Simulation summary

Compound  Symmetry  Case  Theory  Electron affinity χ [eV]
monoclinic Rb2 Te5  C2/m  (110) facet, 6.7 Å slab  HSE06  2.38
CsMgTlCl6  P312  (11-20) surface, 6.6 Å film  HLE16  6.71
monoclinic Se2 Te1  C2  2D form, 2 monolayers  r2SCAN+D3(BJ)+SOC  3.89
monoclinic Ca1 F6 Mn1  C2/m  (100) facet, 11.7 Å slab  r2SCAN  5.98